Calculated properties

Formula	Symmetry	Method	S-p fraction of N(E_F) [%]
monoclinic NbPbS3	P2	r2SCAN meta-GGA	43